DFT results

BaLaAu2As2 (barium lanthanum gold arsenide) in P-3m1 by PBEsol -> bulk modulus 73 GPa
Hf2TaWC4 (hafnium tantalum tungsten carbide) in I4/mmm by PET-OMat-S (machine-learned potential) -> bulk modulus 282 GPa